crystal	system	functional	remark	adsorbate binding energy E<sub>b</sub> (more negative = stronger binding) [eV]
dicobalt hexacarbonyl tert-butylacetylene adsorbed on W(110), with half a layer of O in threefold hollows (2×1)	molecular adsorption, coverage 0.59 nm⁻²	rev-vdW-DF2	not checked against measurements; a bond of the surface opens	-2.23